orthorhombic In2Ga2PAsSb2 (Amm2, no. 38)
functional: MACE-MPA-0 (machine-learned potential)
softest optical mode frequency at q = 0 (negative if unstable): 36.57 1/cm

NbRu5Al4 (P4/mmm)
functional: PET-OMat-S (machine-learned potential)
softest optical mode frequency at q = 0 (negative if unstable): 72.09 1/cm

hcp Mg (P6_3/mmc, no. 194), +3% biaxial strain in the (0001) plane
functional: PET-OMat-S (machine-learned potential)
softest optical mode frequency at q = 0 (negative if unstable): 134.2 1/cm

ZnCuSn2O6 (R3)
functional: MACE-MPA-0 (machine-learned potential)
softest optical mode frequency at q = 0 (negative if unstable): 104.2 1/cm

Ba4Si2N4Br2ICl (P1)
functional: MACE-MPA-0 (machine-learned potential)
softest optical mode frequency at q = 0 (negative if unstable): 40.31 1/cm

monoclinic C16H6N4O4 (P2_1, no. 4), at 6 GPa
functional: HSE06+D3(BJ)
remark: doubtful: the cell isn't fully relaxed
softest optical mode frequency at q = 0 (negative if unstable): 46.34 1/cm

monoclinic YCoIn (C2/m, no. 12)
functional: PET-OMat-S (machine-learned potential)
softest optical mode frequency at q = 0 (negative if unstable): 74.54 1/cm

monoclinic NbZr5N5 (C2/m, no. 12)
functional: PET-OMAD-S (machine-learned potential)
softest optical mode frequency at q = 0 (negative if unstable): 123.1 1/cm

hexagonal LaCuSb (P6_3/mmc, no. 194)
functional: PET-MAD-S 1.6 (machine-learned potential)
softest optical mode frequency at q = 0 (negative if unstable): 43.23 1/cm

orthorhombic InAlSbAs (Pmm2, no. 25)
functional: LDA
softest optical mode frequency at q = 0 (negative if unstable): 56.68 1/cm

orthorhombic AgAu2Fe4 (Cmmm, no. 65)
functional: EAM (force field)
softest optical mode frequency at q = 0 (negative if unstable): 19.40 1/cm

TaPt2Al2Ge (I4/mmm)
functional: PBEsol
softest optical mode frequency at q = 0 (negative if unstable): -48.36 1/cm